Computed values

## AlBP2 (space group P3m1), -0.5% biaxial strain in the (11-20) plane
PBE results
computed E_gap: 0.42 eV

## marcasite-type ruthenium diarsenide (space group Pnnm, orthorhombic), +2% (001) biaxial strain, out-of-plane dimension fixed
PET-MAD-S 1.6 (machine-learned potential) results
remark: without LO-TO splitting
highest optical phonon frequency at Γ: 294 1/cm

## defect chalcopyrite Al₂HgS₄
PET-MAD-S 1.6 (machine-learned potential) results
elastic tensor component C44: 34.36 GPa
ν_H: 0.269
speed of sound (longitudinal, polycrystalline): 4.341 km/s
polycrystalline transverse sound velocity: 2.440 km/s
Debye temperature Θ_D from the average sound velocity: 285.2 K

## MoSi2-type PdTi₂, -0.75% equibiaxial strain in (001)
PBEsol results
lattice parameter along the a axis: 3.064 angstrom
lattice parameter c: 9.889 angstrom
mass per unit volume: 7.230 g/cm³
mean distance to the closest neighbouring atom: 2.708 angstrom
shortest Pd–neighbor distance in the first coordination shell: 2.708 angstrom
longest Pd–X distance (X = first-shell neighbor): 2.708 angstrom
experimental value: unstrained PdTi2 (C11b, I4/mmm): a = 3.096, c = 10.104 Å